Calculated properties

1. orthorhombic Ru5 Ta2 V1 [Pbam], Ti-on-vanadium substitution, 1-in-4 replacement: TASK mean density of states in a window of roughly ±0.4 eV centred on E_F 0.493 states/eV per atom
2. cubic Ir7 Zr1 [Fm3̄m]: r2SCAN+SOC mean density of states in a window of roughly ±0.4 eV centred on E_F 0.708 states/eV per atom